Computed values

Compound  Space group  System  Theory  min. optical phonon freq. at Γ (imag. as negative) [cm^-1]
half-Heusler NbIrSn  -  -  MACE-MPA-0 (machine-learned potential)  149.9
Mg3AlGaSe6  R3m  -  PET-OMAD-S+D3(BJ) (machine-learned potential)  15.84
Ga5N2AsSb2  R3m  -  r²SCAN  34.73
Cd2Hg2Se3Te  R3m  -  GGA-PBEsol  18.93
La3AuIn2  P4/mmm  -  HSE  48.97
α-titanium  P63/mmc  +2.4% biaxial strain in the (10-10) plane, other dimensions held  vdW-DF  127.5
NiAs-type IrSn  -  at 3 GPa  optB86b-vdW  105.8
MgZrIrRh  F-43m  -  HSE  165.2